We ran DFT (PBEsol) on KRhF6 (potassium rhodium fluoride) [R-3, rhombohedral] (-1% (10-10) biaxial strain) and found that its average volume per atom is 14.3 Å3/atom. When K2TeCl4I2 [I4/m, tetragonal] is calculated with DFT (r2SCAN), the average volume per atom is 34.7 Å3/atom. We ran AM05 on NaC (sodium carbide) [I41/acd, tetragonal] and found that its theoretical energy gap is 3.38 eV. When intermetallic Zr2OsCo [R-3m, rhombohedral] (+3% (110) biaxial strain) is calculated with hybrid DFT (HSE06) (remark: not the ground state), the average volume per atom is 17.9 Å3/atom. When SrPtTl6 [P4/mmm] is calculated with MACE-MPA-0 (machine-learned potential) (remark: doubtful: it relaxed to a cell whose proportions differ from the given one's by over 8%), the lowest optical phonon frequency at Γ (imaginary shown as negative) is -27.50 1/cm. We ran hybrid DFT (HSE06) on FrK2AgAu2Bi2 [C2/m, monoclinic] and found that its theoretical min. direct gap is 1.341 eV. We ran DFT (PBEsol) on Cs5AuAsP [R-3m] (R-3m order with 100% unlike pairs) and found that its hole conductivity effective mass (directional harmonic mean) is 0.620 m₀ and its ΔE relative to the R3m configuration is -0.019 meV atom⁻¹. When intermetallic Cu5Zn4Sn [P4/mmm, tetragonal] is calculated with BEEF-vdW, the DOS near EF (about ±0.2 eV) is 0.275 states/eV per atom. We ran DFT (PBEsol) on intermetallic CdIn8 [I4/mmm, tetragonal] (remark: doubtful) and found that its DOS near EF (about ±0.2 eV) is 0.414 states/eV per atom. When Cu4SiGeS6 [P1] is calculated with PET-OMat-S (machine-learned potential), the average volume per atom is 18.3 Å3/atom. We ran LMBJ on GaAlPAs [Pmm2] and found that its theoretical min. direct gap is 2.175 eV. When Zr8Fe2InGa5 [I4/mmm] is calculated with DFT (PBEsol), the DOS near EF (about ±0.4 eV) is 0.739 states/eV per atom.